Simulation summary

r2SCAN+rVV10 gives trigonal CoCrH2O4 in P-3m1, no. 164 a ΔEf of -1.61 eV/atom.
HSEsol gives rhombohedral KMg4P3 in R-3m, no. 166 a ΔEf of -0.73 eV/atom.